First-principles data

half-Heusler ZrNiSn
functional: r2SCAN+rVV10
theoretical density: 7.88 g cm⁻³
ΔE vs. competing phases: -191 meV per atom
atomisation energy per atom: 5.56 eV/atom
measured: density = 7.81 g/cm³ (MgAgAs type, X-ray density, X-ray powder diffraction)

Li4Sr3Mg2Sb2S4 (space group P-3m1)
functional: r2SCAN+rVV10
formation enthalpy: -1.5 eV/atom

Ge3MoTe3O2F16 (space group C2)
functional: r2SCAN+D4
bulk modulus: 23 GPa

HoRh2P2 (space group P4/nmm, #129)
functional: r2SCAN meta-GGA
bulk modulus: 180 GPa

Y2CoRu (space group Fm-3m, #225)
functional: r2SCAN meta-GGA
theoretical density: 7.12 g cm⁻³
ΔE vs. competing phases: 69 meV per atom
atomisation energy per atom: 5.01 eV/atom
density of states at the Fermi level: 0.58 per eV per atom

ZrAs3 (space group Pnma)
functional: r2SCAN+D4
calculated band gap: 0.0 eV

Ba7Al2Bi (space group Cmc21, #36)
functional: r2SCAN meta-GGA
formation enthalpy: -0.3 eV/atom

HfIr5Ga2 (space group P4/mmm, #123)
functional: r2SCAN meta-GGA
formation enthalpy: -0.4 eV/atom

(001)-oriented CaCu9In2 surface (space group P4/mbm, #127)
functional: the study of adsorption in BEEF-vdW (on RPBE's structures)
standard deviation of the hydrogen adsorption energy over the BEEF-vdW ensemble: 0.11 eV

NaCaPd8Al2 (space group P4/nmm, #129)
functional: r2SCAN meta-GGA
total magnetic moment per atom: 0.0 μ_B/atom

Ti3Sn2O8 (space group R-3m, #166)
functional: r2SCAN meta-GGA
total magnetic moment per atom: 0.0 μ_B/atom

VWO5 (space group P212121, #19)
functional: r2SCAN+U
remark: the magnetic order is undecided
maximum local moment m_max: 0.75 Bohr magnetons
magnetization: 0.10 T
magnetic energy difference ΔE = E_other − EFM (lowest-energy other order): 0.0 meV per magnetic atom

YIn2(BO3)3 (space group C2/c, #15)
functional: HSE06 hybrid DFT
calculated lowest direct bandgap: 5.33 eV
calculated Eg (with SOC): 5.26 eV
theoretical density: 5.02 g cm⁻³
ΔE vs. competing phases: 15 meV per atom

Sc2Se3 (space group Ia-3)
functional: HSE06 hybrid DFT
calculated lowest direct bandgap: 2.04 eV
calculated Eg (with SOC): 1.93 eV
measured: Sc2Se3 (Fddd): band gap = 2.13 eV

Li3AgAu2Ga6O12 (space group P-31m, #162), point defect Zn_Ga
functional: the study of a defect (r2SCAN, against HSE06's band edges)
ΔEf of the defect at midgap under optimal growth conditions for its formation: -0.45 eV

SbAsSeS2 (space group P21/c, #14)
functional: evGW0
calculated band gap: 2.6 eV

Li2AgNbSi4O12 (space group P21, #4)
functional: HSE06 hybrid DFT
calculated band gap: 5.3 eV

Ca3Bi2Sc3S4 (space group P-3m1), (01-14) surface
functional: r2SCAN meta-GGA
E_surf: 0.5 J m⁻²

(0001)-oriented Cs9Pd5C5 surface (space group R-3, #148)
functional: r2SCAN meta-GGA
E_surf: 0.3 J m⁻²

Sr2Sn (space group Fm-3m, #225)
functional: r2SCAN meta-GGA
total magnetic moment per atom: 0.0 μ_B/atom

CoRhPt (space group P3m1, #156)
functional: r2SCAN meta-GGA
cell volume per atom: 14 Å³ per atom

W2NiRu (space group Cmcm, #63)
functional: r2SCAN meta-GGA
theoretical density: 15.77 g cm⁻³
ΔE vs. competing phases: 79 meV per atom
atomisation energy per atom: 6.68 eV/atom
density of states at the Fermi level: 0.70 per eV per atom

(11-20)-oriented La3AlTiS7 surface (space group P63, #173)
functional: r2SCAN meta-GGA
adsorption energy of intact CH4 (r²SCAN): -0.29 eV

Li7MgGa3Al4O15 (space group C2/m, #12)
functional: r2SCAN meta-GGA
calculated lowest direct bandgap: 5.86 eV

Na3Mg2NbO6 (space group Fddd, #70)
functional: r2SCAN meta-GGA
total magnetic moment per atom: 0.0 μ_B/atom

Sr23O22(O2)2 (space group P4mm)
functional: r2SCAN meta-GGA
remark: the magnetic order is undecided
maximum local moment m_max: 0.30 Bohr magnetons
magnetization: 0.03 T
magnetic energy difference ΔE = E_other − EFM (lowest-energy other order): 0.0 meV per magnetic atom

(210)-oriented ErLuNi surface (space group Pnma, #62), NSP calculation
functional: r2SCAN meta-GGA
E_surf: 1.3 J m⁻²

K2MnBAsO6 (space group P21, #4)
functional: r2SCAN+U
G: 17 GPa
modulus of elasticity: 45 GPa

LiFe2InGa2O8 (space group P2/m, #10)
functional: r2SCAN+U
maximum local moment m_max: 3.70 Bohr magnetons
magnetization: 0.00 T
magnetic energy difference ΔE = E_other − EFM (lowest-energy other order): -96.6 meV per magnetic atom

GaVO4 (space group P42/mmc)
functional: r2SCAN meta-GGA
calculated lowest direct bandgap: 2.67 eV

ZnAl (space group R-3m, #166)
functional: r2SCAN meta-GGA
formation enthalpy: 0.0 eV/atom

Cd2ZnGaSbTe3 (space group Pmn21), interstitial H
functional: r2SCAN+rVV10, against HSE06's band edges
donor energy level below the bottom of the conduction band: 0.49 eV
acceptor ionization energy ΔEA from the valence band edge: 0.85 eV
deepest defect transition level, from the nearer of the VBM and CBM: 0.49 eV
formation energy of interstitial H⁺ with the Fermi level at the valence band maximum: 1.00 eV